First-principles data

Q: What does rev-vdW-DF2 give for Si2H6* → 2 SiH3* over Si-terminated tetragonal WSi2(112) bearing 16.9 F atoms/nm² (1.24 nm² surface supercell) (remark: not checked against measurements; the surface itself rearranges; the layer rearranges into a lower form than its reference; the layer rearranges into a higher form than its reference, and a lower one may exist; the layer has a lower arrangement that the search missed; may include a further rebuilding of the surface)?
A: The surface reaction energy ΔE, each adsorbate in its own cell is 0.95 eV.